Formula; Case; Method; Remark; Mean distance moved by the anions relative to the cations [Å]; Anion effective charge Z_eff averaged over its displacement [e]
nickel-doped HfO₂ in the polar Pca2_1 phase, Ni on 6.25% of cation sites with compensating V_O on 3.12% of O sites; zero stress, single Hf₃₀Ni₂O₆₂ SQS, homogeneous polarization switching via the tetragonal phase; r2SCAN+rVV10; the tetragonal structure is distorted; 0.501; -1.96
magnesium-doped ZrO₂ in the polar Pca2_1 phase, Mg on 3.12% of cation sites with compensating V_O on 1.56% of O sites; (001) film, +2% biaxial strain, Zr₃₁MgO₆₃ SQS cell, homogeneous polarization switching with polar and spacer layers interchanged; r2SCAN+rVV10; -; 0.489; -1.89
strontium-doped ZrO₂ in the polar Pca2_1 phase, Sr on 3.12% of cation sites with compensating V_O on 1.56% of O sites; (111) film, -2% biaxial strain, Zr₃₁SrO₆₃ SQS cell, homogeneous polarization switching with polar and spacer layers interchanged; r2SCAN+rVV10; -; 0.547; -1.98
polar orthorhombic (space group No. 29) Hf₀.₅Zr₀.₅O₂ co-substituted with Al (6.25% of cation sites) and Y (6.25% of cation sites) plus compensating O-site vacancies (3.12% of O sites); 0 GPa, one Hf₁₄Zr₁₄Al₂Y₂O₆₂ quasirandom supercell, spatially uniform +P to −P switching, cross-plane oxygen motion through Pbcm; r2SCAN+rVV10; -; 0.827; -2.02
polar orthorhombic (Pca21) HfO2 with La on 3.12% of the cation sites and F on 1.56% of the anion sites; stress-free, one quasi-random Hf31LaO63F cell, uniform polarization reversal with oxygen crossing the cation planes, through Pbcm; r2SCAN+rVV10; -; 0.695; -2.01
polar orthorhombic (Pca21) HfO2 with Ce on 12.5% of the cation sites, with the dopants clustered on neighbouring sites; stress-free, Hf28Ce4O64 cell, uniform polarization reversal through the tetragonal structure; r2SCAN+rVV10; -; 0.534; -1.93
gadolinium-doped ZrO₂ in the polar Pca2_1 phase, Gd on 6.25% of cation sites with compensating V_O on 1.56% of O sites; (001) film, 0% biaxial strain, Zr₃₀Gd₂O₆₃ SQS cell, homogeneous polarization switching with polar and spacer layers interchanged; r2SCAN+rVV10; -; 0.522; -1.99
gadolinium-doped Hf₀.₅Zr₀.₅O₂ in the polar Pca2_1 phase, Gd on 6.25% of cation sites with compensating V_O on 1.56% of O sites; (001) film, -1% biaxial strain, Hf₁₅Zr₁₅Gd₂O₆₃ SQS cell, homogeneous polarization switching with polar and spacer layers interchanged; r2SCAN+rVV10; -; 0.548; -2.00
polar orthorhombic (Pca21) Hf₀.₅Zr₀.₅O₂ with Ge on 6.25% of the cation sites; (001) film, -2% biaxial strain, Hf₁₅Zr₁₅Ge₂O₆₄ SQS cell, homogeneous polarization switching with polar and spacer layers interchanged; r2SCAN+rVV10; -; 0.528; -2.00
barium-doped HfO₂ in the polar Pca2_1 phase, Ba on 9.38% of cation sites with compensating V_O on 4.69% of O sites; 0 GPa, one Hf₂₉Ba₃O₆₁ quasirandom supercell, spatially uniform +P to −P switching, cross-plane oxygen motion through Pbcm; r2SCAN+rVV10; "a more distorted form of the stress-free polar phase is lower; includes an atom's hop to another site"; 0.710; -2.04
polar orthorhombic (Pca21) HfO2 with uncompensated vacancies on 1.56% of the O sites; (001) film at +2% biaxial strain, Hf32O63 cell, uniform polarization reversal with oxygen crossing the cation planes, through Pbcm; r2SCAN+rVV10; -; 0.713; -2.10
wurtzite AlN:Be (6.25% of cation sites) with compensating N vacancies (2.08% of N sites); zero external stress, single Al₄₅Be₃N₄₇ SQS cell, concerted ferroelectric switching via layered hexagonal geometry; r2SCAN+rVV10; -; 1.151; -2.97
Mg-Ti co-doped wurtzite AlN with 12.5% Mg and 12.5% Ti on the cation sites; zero external stress, single Al₃₆Mg₆Ti₆N₄₈ SQS cell, concerted ferroelectric switching via layered hexagonal geometry; r2SCAN+rVV10; -; 1.131; -3.02
samarium-doped Hf₀.₅Zr₀.₅O₂ in the polar Pca2_1 phase, Sm on 6.25% of cation sites with compensating V_O on 1.56% of O sites; zero stress, single Hf₁₅Zr₁₅Sm₂O₆₃ SQS, homogeneous polarization switching via the tetragonal phase; r2SCAN+rVV10; the tetragonal structure is distorted; 0.533; -1.96
calcium-doped Hf₀.₅Zr₀.₅O₂ in the polar Pca2_1 phase, Ca on 3.12% of cation sites with compensating V_O on 1.56% of O sites; (001) thin film, in-plane biaxial strain 0%, one Zr₁₆Hf₁₅CaO₆₃ quasirandom supercell, homogeneous ferroelectric switching along the Pbcm path in which O²⁻ penetrates the cation planes; r2SCAN+rVV10; -; 0.701; -2.01
GaN (wurtzite), Lu content 16.7% of cation sites; (0001)-oriented film at -3% epitaxial strain, biaxial, one Ga₄₀Lu₈N₄₈ special quasirandom structure, uniform switching through the hexagonal layered (h-BN-type) phase; r2SCAN+rVV10; -; 1.381; -2.87
polar orthorhombic (Pca21) ZrO2 with Ce on 6.25% of the cation sites; (001) film at -2% biaxial strain, one quasi-random Zr30Ce2O64 cell, uniform polarization reversal with oxygen crossing the cation planes, through Pbcm; r2SCAN+rVV10; -; 0.709; -1.97
wurtzite GaN with Ca on 16.7% of the cation sites and Zr on 16.7% of the cation sites; stress-free, one quasi-random Ga32Ca8Zr8N48 cell, uniform polarization reversal through the layered hexagonal structure; r2SCAN+rVV10; -; 1.198; -3.04
strontium-doped HfO₂ in the polar Pca2_1 phase, Sr on 6.25% of cation sites with compensating V_O on 3.12% of O sites; zero stress, single Hf₃₀Sr₂O₆₂ SQS, homogeneous polarization switching via the tetragonal phase; r2SCAN+rVV10; the tetragonal structure is distorted; 0.454; -1.95
gadolinium-doped HfO₂ in the polar Pca2_1 phase, Gd on 12.5% of cation sites with compensating V_O on 3.12% of O sites; stress-free boundary conditions, one quasirandom Hf₂₈Gd₄O₆₂ simulation cell, whole-cell polarization switching that swaps polar and spacer layers; r2SCAN+rVV10; -; 0.480; -1.96
polar orthorhombic (Pca21) HfO2 with Ca on 3.12% of the cation sites and compensating vacancies on 1.56% of the O sites; (111) film at -2% biaxial strain, one quasi-random Hf31CaO63 cell, uniform polarization reversal with the polar and spacer layers swapping roles; r2SCAN+rVV10; -; 0.566; -1.95
Ga/Ta co-substituted Pca2₁ Hf₀.₅Zr₀.₅O₂ (Ga on 6.25% of cation sites, Ta on 6.25% of cation sites); stress-free boundary conditions, one quasirandom Hf₁₄Zr₁₄Ga₂Ta₂O₆₄ simulation cell, whole-cell polarization switching that swaps polar and spacer layers; r2SCAN+rVV10; -; 0.523; -1.96
AlN (wurtzite), La content 16.7% of cation sites; (0001)-oriented film at +2% epitaxial strain, biaxial, one Al₄₀La₈N₄₈ special quasirandom structure, uniform switching through the hexagonal layered (h-BN-type) phase; r2SCAN+rVV10; -; 1.147; -3.01
polar orthorhombic (Pca21) Hf0.5Zr0.5O2 with uncompensated vacancies on 1.56% of the O sites; (001) film at -2% biaxial strain, one quasi-random Hf16Zr16O63 cell, uniform polarization reversal through the tetragonal structure; r2SCAN+rVV10; -; 0.618; -2.03
polar o-phase Hf₀.₅Zr₀.₅O₂ (Pca2_1) doped with Sc on 6.25% of cation sites, with 1.56% of the O sites vacant for charge compensation and a further 1.56% vacant uncompensated; zero stress, single Hf₁₅Zr₁₅Sc₂O₆₂ SQS, homogeneous polarization switching via the tetragonal phase; r2SCAN+rVV10; -; 0.543; -1.96
polar orthorhombic (space group No. 29) ZrO₂ co-substituted with Al (3.12% of cation sites) and Y (3.12% of cation sites) plus compensating O-site vacancies (1.56% of O sites); 0 GPa, one Zr₃₀AlYO₆₃ quasirandom supercell, spatially uniform +P to −P switching, cross-plane oxygen motion through Pbcm; r2SCAN+rVV10; -; 0.755; -2.01
barium-doped HfO₂ in the polar Pca2_1 phase, Ba on 3.12% of cation sites with compensating V_O on 1.56% of O sites; (001) film, -1% biaxial strain, Hf₃₁BaO₆₃ SQS cell, homogeneous polarization switching with polar and spacer layers interchanged; r2SCAN+rVV10; -; 0.552; -1.98
polar orthorhombic (Pca21) HfO2 with Sc on 12.5% of the cation sites and Ta on 12.5% of the cation sites; stress-free, one quasi-random Hf24Sc4Ta4O64 cell, uniform polarization reversal through the tetragonal structure; r2SCAN+rVV10; the tetragonal structure is distorted; 0.571; -1.96
aluminum-doped ZrO₂ in the polar Pca2_1 phase, Al on 6.25% of cation sites with compensating V_O on 1.56% of O sites; (001) thin film, in-plane biaxial strain +1%, one Zr₃₀Al₂O₆₃ quasirandom supercell, homogeneous ferroelectric switching along the Pbcm path in which O²⁻ penetrates the cation planes; r2SCAN+rVV10; -; 0.796; -2.03
polar orthorhombic (Pca21) HfO2 with Sr on 3.12% of the cation sites and compensating vacancies on 1.56% of the O sites; (111) film at -3% biaxial strain, one quasi-random Hf31SrO63 cell, uniform polarization reversal with oxygen crossing the cation planes, through Pbcm; r2SCAN+rVV10; -; 0.630; -2.03
polar orthorhombic (Pca21) ZrO2 with Pb on 3.12% of the cation sites and compensating vacancies on 1.56% of the O sites; stress-free, one quasi-random Zr31PbO63 cell, uniform polarization reversal with oxygen crossing the cation planes, through Pbcm; r2SCAN+rVV10; -; 0.683; -2.05
polar orthorhombic (Pca21) HfO2 with Dy on 12.5% of the cation sites and compensating vacancies on 3.12% of the O sites; stress-free, one quasi-random Hf28Dy4O62 cell, uniform polarization reversal with the polar and spacer layers swapping roles; r2SCAN+rVV10; -; 0.483; -1.96